DFT results

Task: estimate the DFT-r2SCAN result for In3CuPt2YGd2 (space group Amm2, No. 38).
Answer: number of electrons in occupied 5p states per In atom 2.3 and indium 5p band centre (filled states only, Fermi level at zero) -2.60 eV

Q: What does DFT-r2SCAN give for URb2Cs3O6 (space group C2/m, No. 12)?
A: The number of electrons in occupied 5p states per Cs atom is 5.9, the cesium 5p band centre (filled states only, Fermi level at zero) is -7.96 eV, the number of electrons in occupied 4p states per Rb atom is 6.0, the rubidium 4p band centre (filled states only, Fermi level at zero) is -9.96 eV, the number of electrons in occupied 6d states per U atom is 1.8 and the uranium 6d band centre (filled states only, Fermi level at zero) is -2.57 eV.

Q: What does DFT-r2SCAN give for Nb12Sn3Sb (space group Pmmm)?
A: The number of electrons in occupied 4d states per Nb atom is 4.3, the niobium 4d band centre (filled states only, Fermi level at zero) is -1.75 eV, the number of electrons in occupied 5s states per Sn atom is 1.2, the tin 5s band centre (filled states only, Fermi level at zero) is -8.28 eV, the number of electrons in occupied 5p states per Sn atom is 2.8 and the tin 5p band centre (filled states only, Fermi level at zero) is -3.10 eV.

Q: What does DFT-r2SCAN give for Pt3Rh2Ni3 (space group Immm, No. 71)?
A: The number of electrons in occupied 3d states per Ni atom is 8.7, the nickel 3d band centre (filled states only, Fermi level at zero) is -2.12 eV, the number of electrons in occupied 4d states per Rh atom is 8.2, the rhodium 4d band centre (filled states only, Fermi level at zero) is -2.98 eV, the number of electrons in occupied 5d states per Pt atom is 9.0 and the platinum 5d band centre (filled states only, Fermi level at zero) is -3.75 eV.

Q: What does DFT-r2SCAN give for TlBSe3 (space group Cc, No. 9)?
A: The number of electrons in occupied 6s states per Tl atom is 1.9, the occupied Tl 6s band center relative to the valence band maximum is -4.90 eV, the number of electrons in occupied 6p states per Tl atom is 0.9, the number of electrons in occupied 2p states per B atom is 2.4, the number of electrons in occupied 4p states per Se atom is 4.2 and the occupied Se 4p band center relative to the valence band maximum is -3.14 eV.

Task: estimate the DFT-r2SCAN result for Sc4HfCo5 (space group P4/mmm).
Answer: number of electrons in occupied 3d states per Sc atom 2.0, scandium 3d band centre (filled states only, Fermi level at zero) -1.68 eV, number of electrons in occupied 5d states per Hf atom 3.2, hafnium 5d band centre (filled states only, Fermi level at zero) -2.50 eV, number of electrons in occupied 3d states per Co atom 7.9 and cobalt 3d band centre (filled states only, Fermi level at zero) -1.73 eV

Q: What does DFT-r2SCAN give for Cu4NiLa (space group P-6m2, No. 187)?
A: The number of electrons in occupied 3d states per Cu atom is 9.7 and the copper 3d band centre (filled states only, Fermi level at zero) is -3.28 eV.

Q: What does r2SCAN+rVV10 give for C27H26O5S (space group P1)?
A: The number of electrons in occupied 3p states per S atom is 4.0 and the occupied S 3p band center relative to the valence band maximum is -2.08 eV.

Task: estimate the DFT-r2SCAN result for Au2PdBa6 (space group P2_1/c, No. 14).
Answer: number of electrons in occupied 5p states per Ba atom 6.0, barium 5p band centre (filled states only, Fermi level at zero) -14.50 eV, number of electrons in occupied 4d states per Pd atom 9.7, palladium 4d band centre (filled states only, Fermi level at zero) -3.13 eV, number of electrons in occupied 5d states per Au atom 9.9 and gold 5d band centre (filled states only, Fermi level at zero) -4.63 eV

Q: What does r2SCAN+rVV10 give for C12H19NO3 (space group P1, No. 1)?
A: The number of electrons in occupied 2p states per N atom is 3.5 and the occupied N 2p band center relative to the valence band maximum is -6.47 eV.

Task: estimate the DFT-r2SCAN result for Sc4Fe7Ge6 (space group Im-3m).
Answer: number of electrons in occupied 4p states per Ge atom 3.2 and germanium 4p band centre (filled states only, Fermi level at zero) -3.46 eV

Q: What does r2SCAN+rVV10 give for SnPb3Te4 (space group Pm-3m, No. 221)?
A: The number of electrons in occupied 6s states per Pb atom is 1.9, the occupied Pb 6s band center relative to the valence band maximum is -8.34 eV, the number of electrons in occupied 6p states per Pb atom is 1.8, the number of electrons in occupied 5s states per Sn atom is 1.9, the occupied Sn 5s band center relative to the valence band maximum is -6.64 eV and the number of electrons in occupied 5p states per Sn atom is 1.9.

Task: estimate the DFT-r2SCAN result for Ag4Au3Ge (space group Immm).
Answer: number of electrons in occupied 4p states per Ge atom 3.0 and germanium 4p band centre (filled states only, Fermi level at zero) -3.58 eV

Task: estimate the DFT-r2SCAN result for LaIrF7 (space group P21/c).
Answer: number of electrons in occupied 5d states per La atom 0.9, occupied La 5d band center relative to the valence band maximum -4.81 eV, number of electrons in occupied 4f states per La atom 0.2, occupied La 4f band center relative to the valence band maximum -4.00 eV, number of electrons in occupied 5d states per Ir atom 6.4 and occupied Ir 5d band center relative to the valence band maximum -3.21 eV

Q: What does DFT-r2SCAN give for La4YPd15 (space group P4/mmm)?
A: The number of electrons in occupied 4d states per Pd atom is 9.3 and the palladium 4d band centre (filled states only, Fermi level at zero) is -2.67 eV.

Q: What does DFT-r2SCAN give for FeScGe (space group P-62m, No. 189)?
A: The number of electrons in occupied 4p states per Ge atom is 3.5 and the germanium 4p band centre (filled states only, Fermi level at zero) is -2.92 eV.

Task: estimate the r2SCAN+rVV10 result for AuAsTe (space group Cm, No. 8).
Answer: number of electrons in occupied 5s states per Te atom 1.9, tellurium 5s band centre (filled states only, Fermi level at zero) -11.68 eV, number of electrons in occupied 5p states per Te atom 4.1 and tellurium 5p band centre (filled states only, Fermi level at zero) -3.53 eV

Task: estimate the DFT-r2SCAN result for AgLaSrGe (space group F-43m, No. 216).
Answer: number of electrons in occupied 5d states per La atom 2.2, lanthanum 5d band centre (filled states only, Fermi level at zero) -2.33 eV, number of electrons in occupied 4f states per La atom 0.2, lanthanum 4f band centre (filled states only, Fermi level at zero) -1.42 eV, number of electrons in occupied 4d states per Ag atom 9.8 and silver 4d band centre (filled states only, Fermi level at zero) -5.26 eV

Task: estimate the DFT-r2SCAN result for Y5Si4 (space group Pnma, No. 62).
Answer: number of electrons in occupied 4d states per Y atom 2.1, yttrium 4d band centre (filled states only, Fermi level at zero) -2.15 eV, number of electrons in occupied 3p states per Si atom 3.1 and silicon 3p band centre (filled states only, Fermi level at zero) -2.54 eV

Task: estimate the DFT-r2SCAN result for ScMg4Ga5 (space group P4/mmm).
Answer: number of electrons in occupied 3d states per Sc atom 2.0, scandium 3d band centre (filled states only, Fermi level at zero) -1.85 eV, number of electrons in occupied 4s states per Ga atom 1.5, gallium 4s band centre (filled states only, Fermi level at zero) -6.16 eV, number of electrons in occupied 4p states per Ga atom 2.7 and gallium 4p band centre (filled states only, Fermi level at zero) -3.03 eV

Task: estimate the DFT-r2SCAN result for In6YSr5 (space group Immm, No. 71).
Answer: number of electrons in occupied 4d states per Y atom 2.1, yttrium 4d band centre (filled states only, Fermi level at zero) -1.99 eV, number of electrons in occupied 5s states per In atom 1.5, indium 5s band centre (filled states only, Fermi level at zero) -5.28 eV, number of electrons in occupied 5p states per In atom 2.6 and indium 5p band centre (filled states only, Fermi level at zero) -1.43 eV

Task: estimate the DFT-r2SCAN result for Ba2Au3Ge (space group Pmm2).
Answer: number of electrons in occupied 5p states per Ba atom 6.0, barium 5p band centre (filled states only, Fermi level at zero) -13.79 eV, number of electrons in occupied 5d states per Au atom 9.8, gold 5d band centre (filled states only, Fermi level at zero) -4.52 eV, number of electrons in occupied 4s states per Ge atom 1.7 and germanium 4s band centre (filled states only, Fermi level at zero) -8.25 eV

Q: What does r2SCAN+U+rVV10 give for LiV2F10·2H2O (space group P1)?
A: The number of electrons in occupied 3d states per V atom is 2.6, the occupied V 3d band center relative to the valence band maximum is -5.54 eV, the number of electrons in occupied 2p states per O atom is 5.0, the occupied O 2p band center relative to the valence band maximum is -5.25 eV, the number of electrons in occupied 1s states per H atom is 0.3 and the occupied H 1s band center relative to the valence band maximum is -8.22 eV.

Task: estimate the r2SCAN+rVV10 result for AgBiP2S6 (space group P-1).
Answer: number of electrons in occupied 4d states per Ag atom 9.9, occupied Ag 4d band center relative to the valence band maximum -2.79 eV, number of electrons in occupied 6s states per Bi atom 2.0, occupied Bi 6s band center relative to the valence band maximum -10.36 eV, number of electrons in occupied 6p states per Bi atom 2.1 and number of electrons in occupied 3p states per P atom 2.9